Y3CuSnS7 (P63): theory against experiment

Lattice constant c. Calculations give 6.25 Å with DFT (r2SCAN) and 6.232 Å with hybrid DFT (HSE06). In the lab it is 6.172 Å (hexagonal).

Density. Calculations give 4.35 g/cm³ with DFT (r2SCAN), 4.37 g/cm³ with r²SCANh and 4.383 g/cm³ with hybrid DFT (HSE06). Measurements give 4.468 g/cm³ (hexagonal, X-ray density).

Lattice constant a. Calculations give 9.723 Å with hybrid DFT (HSE06) and 9.737 Å with DFT (r2SCAN). In the lab it is 9.677 Å (hexagonal) and 9.67 Å (hexagonal).